DFT results

| formula | symmetry | system | functional | remark | Fermi contact term for ⁶⁹Ga [MHz] | axial hyperfine coupling constant b of ⁶⁹Ga (with A∥ = a + 2b) [MHz] |
|---|---|---|---|---|---|---|
| wurtzite GaN | - | Rh_Ga center, charge +1, spin 1/2, about C1 symmetry, nucleus: Ga with 4 N at 1.93 to 1.94 Å, 3.27 Å from the atom with the most spin | DD-PBE0 on HSE06 geometries | the isotropic part lacks core polarization | 22.0 | 4.09 |
| zinc-blende GaAs | - | Ti_i center, charge +2, spin 1, about C3v symmetry, nucleus: Ga with 4 As at 2.44 to 2.49 Å, 4.7 Å from the atom with the most spin, mean of 6 alike | DD-PBE0 on HSE06 geometries | the isotropic part lacks core polarization | 12.9 | 0.64 |
| β-Ga2O3 | - | Sb_Ga center, charge +1, spin 1/2, on the Ga site with 6 O at a mean 2.00 Å, about Cs symmetry, nucleus: Ga with 4 O at 1.82 to 1.89 Å, 3.51 Å from the atom with the most spin, mean of 3 alike | r²SCAN on HSE06 geometries | this charge is never the stable one; the isotropic part lacks core polarization; in a test radical the isotropic part was over 25% off the all-electron value | 39.1 | 1.29 |
| zinc-blende GaP | F-43m | O on P's site next to Zn on Ga's site, charge -1, spin 1/2, about Cs symmetry, nucleus: Ga with 3 P at 2.38 to 2.39 Å, with the most spin | HSE | this charge is never the stable one; the isotropic part lacks core polarization | 2214 | 73.6 |
| monoclinic ZrO2 | P2_1/c, monoclinic | (Ga_Zr–Ga_Zr) defect complex, charge -1, spin 1/2, about C1 symmetry, nucleus: Ga with 4 O at 1.91 to 1.94 Å, part of the defect, 2.61 Å from the atom with the most spin | PBEsol on HSE06 geometries | this charge is never the stable one; the isotropic part lacks core polarization | -37.6 | -0.58 |